DFT results

According to r2SCAN+rVV10, the band of the O-H stretch of hydrogen-bonded OH bonded to Si (one mode per cell) at the reacting site before the step Hf-O-H* + SiMe3(NMe2) → Hf-O-SiMe3* + HNMe2 (earlier: HfCl4 binds at O-H and loses Cl as HCl, then H2O replaces the grafted group's Cl with OH, releasing HCl (three times)) on α-cristobalite SiO2(101) surface with 4.9 single silanol groups per nm² (1.6 nm² cell) has an average bond length for the stretching mode of 0.984 Å, an interatomic force constant along the bond axis, from the Cartesian Hessian of 39.0 eV/Å² and a H-bond length d(H···O) of 1.77 Å.